First-principles data

Formula  Case  Theory  Remark  ²⁹Si isotropic hyperfine coupling constant [MHz]  Axial spin-dipolar term b of the ²⁹Si A-tensor (A∥ = a_iso + 2b) [MHz]
diamond cubic Si  Au(Si)–C(i), charge -2, spin 1/2, about Cs symmetry, nucleus: Si with 1 C at 1.81 Å and 3 Si at 2.34 to 2.42 Å, 1.81 Å from the atom with the most spin  PBEsol on HSE06 geometries  another electronic state than HSE06's; the isotropic part lacks core polarization  2.15  0.04